Simulation summary

vacuum-separated ZrO2 (001) slab containing 6 cation planes and constructed from the non-centrosymmetric orthorhombic structure (space group Pca2_1), polar along c, both faces bare and identified by their as-cleaved polarity by r²SCAN+rVV10 (remark: not checked against measurements; the film left that phase as it relaxed, and what it became depends on the search) => mean bond length in cation layer 1 (counted from the polarization's positive face) 2.050 Å, mean bond length in cation layer 2 (counted from the polarization's positive face) 2.104 Å, mean bond length in cation layer 3 (counted from the polarization's positive face) 2.119 Å, mean bond length in cation layer 4 (counted from the polarization's positive face) 2.125 Å, mean bond length in cation layer 5 (counted from the polarization's positive face) 2.110 Å, mean bond length in cation layer 6 (counted from the polarization's positive face) 2.051 Å
a free-standing (100) film of 4 cation layers cut from polar orthorhombic (Pca21) HfO2, polar axis c, bare by r²SCAN+rVV10 (remark: not checked against measurements) => mean bond length in cation layer 1 (counted from the surface, mean of both faces) 2.039 Å, mean bond length in cation layer 2 (counted from the surface, mean of both faces) 2.092 Å